Calculated properties

| Compound | System | Theory | Remark | Δ[E<sub>vac</sub>(+P face) − E<sub>vac</sub>(−P face)] on doping [eV] |
|---|---|---|---|---|
| a free-standing (001) film of 6 cation layers cut from polar orthorhombic (Pca21) HfO2 | polar axis c, 1×2 cell, with 2 × (OH⁻ added on the positive face and H⁺ added on the negative face), doped with 2 Dy for Hf and 1 O vacancy per 52 Å² cell, dopants in the middle layers | r2SCAN on r2SCAN+rVV10 geometries | not checked against measurements; the doped film is only metastable; sensitive to the arrangement of H; its sign can depend on which middle layer the dopants took | -1.47 |
| isolated slab with 6 metal-atom layers built from bulk ferroelectric Pca21 HfO<sub>2</sub> in the (001) orientation | polar axis c, 1×2 cell, with 2 × (OH⁻ added on the positive face and H⁺ added on the negative face), doped with 1 Ce for Hf per 52 Å² cell, dopants in the outermost cation layer at the polarization's positive face | LDA on r2SCAN+rVV10 geometries | not checked against measurements; sensitive to the arrangement of H | 0.01 |
| isolated slab with 6 metal-atom layers built from bulk ferroelectric Pca21 HfO<sub>2</sub> in the (001) orientation | polar axis c, 1×2 cell, with 2 × (OH⁻ added on the positive face and H⁺ added on the negative face), doped with 1 Ta for Hf and 1 N for O per 52 Å² cell, dopants in the middle layers | LDA on r2SCAN+rVV10 geometries | not checked against measurements; sensitive to the arrangement of H; its sign can depend on which middle layer the dopants took | -0.12 |
| isolated slab with 6 metal-atom layers built from bulk ferroelectric Pca21 Hf<sub>0.5</sub>Zr<sub>0.5</sub>O<sub>2</sub> in the (001) orientation | polar axis c, Hf and Zr in alternate planes, 1×2 cell, with 2 × (OH⁻ added on the positive face and H⁺ added on the negative face), doped with 1 Sr for Hf and 1 O vacancy per 53 Å² cell, dopants in the outermost cation layer at the polarization's positive face | LDA on r2SCAN+rVV10 geometries | not checked against measurements; includes a lasting rearrangement of the host; sensitive to the arrangement of H | 0.51 |